crystal, space group, system, functional, remark, result
BiGaO3, R-3, -, HSE, doubtful: it relaxed to a cell whose proportions differ from the given one's by over 8%, volume 17.1 Å³ per atom
BaSrTiNbO6, F-43m, -, GGA-PBEsol, -, lattice constant a 7.984 Å
VPd(001) surface, P4/nmm, 11.9 Å thick layer, HISS, doubtful, density of states within about 0.2 eV of the Fermi level 0.857 states/eV per atom
LiH3SO, C2/m, -, RPA@r2SCAN, -, energy of formation -0.86 eV per atom
Ti2In3(100) surface, P4/m, 10.1 Å thick layer, HSE, doubtful: it includes the strain energy of another functional's geometry, surface energy 1.30 J/m²
TiSn4S5Se5, P3m1, "point defect P(Se) (site 3 of 5), 1-in-15 replacement", HSE06+D3(BJ), -, calculated widest gap near the Fermi level 0.614 eV; calculated gap between filled and empty levels 0.000 eV
ZrNi2Zn3, P6/mmm, -, HSE03, -, density of states within about 0.4 eV of the Fermi level 0.481 states/eV per atom
SrTa2O6 (strontium metatantalate), P-31m, "(10-11) facet, 10.4 Å thick layer", HSE, -, surface energy 0.71 J/m²
Mo2S2SeTe, C2/m, "atomically thin sheet, 3L", rVV10, -, cleavage energy 0.47 J/m²
Co3Ga(100) surface, I4/mmm, 3.6 Å thick layer, r2SCAN+rVV10, -, density of states within about 0.2 eV of the Fermi level 0.895 states/eV per atom; spin polarisation near the Fermi level -54.62 %; largest spin moment on one atom 1.917 μB
Ba4SbBr5(110) surface, C2/m, 4.7 Å thick layer, HSE12, -, calculated smallest direct gap 1.772 eV
WMoO4, C2/m, -, r2SCAN-L, -, density of states within about 0.4 eV of the Fermi level 0.220 states/eV per atom
Cu2HgIn2S5, Cm, "(010) surface, 7.9 Å film", HSE, doubtful: it includes the strain energy of another functional's geometry, surface energy 0.40 J/m²
1T-VS2, P-3m1, "Ag substituting for V, 1 in 9", DFT-LDA, -, density of states within about 0.4 eV of the Fermi level 0.744 states/eV per atom; spin polarisation near the Fermi level 4.00 %; net spin moment of the cell 2.334 μB; largest spin moment on one atom 0.387 μB
Zr6CuTe2, P31m, "point defect S(Te), 1-in-12 replacement", r²SCAN, -, lattice constant a 7.628 Å; lattice constant c 3.803 Å; mean distance from the doped site to its 9 nearest neighbours 2.884 Å; change in volume per atom -1.067 %
Sr2Pt3PdSi4, P-4m2, "neutral Sr-on-Pt antisite (4-fold site), 30-atom cell", SOGGA, -, density of states within about 0.4 eV of the Fermi level 0.447 states/eV per atom
Mo2Si, P-31m, -, r²SCAN, -, density 6.913 g/cm³; mean distance to the nearest neighbour 2.410 Å; lattice constant a 5.867 Å; lattice constant c 5.318 Å; mean distance from Mo to its 4 nearest neighbours 2.449 Å
RuIr7, Fm-3m, "point defect Pt(Ir) (next to 12 Ir), 1-in-28 replacement", r²SCAN, -, lattice constant a 7.678 Å; mean distance from the doped site to its 12 nearest neighbours 2.735 Å; change in volume per atom 0.224 %
Pt2Ni2GeSi, P4mm, "neutral point defect V(Si), 24-atom supercell, elemental reference states", GGA-PBEsol, -, defect formation energy 3.21 eV
Sn2Si6C7Ge, R3m, "neutral point defect V(C) (site 6 of 7), 48-atom supercell, elemental reference states", DFT-LDA, -, defect formation energy 3.55 eV
Zr4CoNiPt2, Pm, -, SG4, -, density of states within about 0.4 eV of the Fermi level 0.789 states/eV per atom; energy of mixing from Zr2CoPt and Zr2NiPt in the Pmc21 structure -4.293 meV/atom
Ba2AuIn3Al4, P-4m2, "neutral point defect In(Al) (site 2 of 3), supercell of 30 atoms", HSE, -, density of states within about 0.4 eV of the Fermi level 0.308 states/eV per atom
TaMoS2Se2, Pmc21, "atomically thin sheet, 1L", PET-MAD-S 1.6 (machine-learned potential), doubtful: it includes the strain energy of another functional's geometry, energy of formation -0.97 eV per atom
HfSn2S2Se4, C2/m, "atomically thin sheet, 2L", HSE06+D3, -, cleavage energy 0.22 J/m²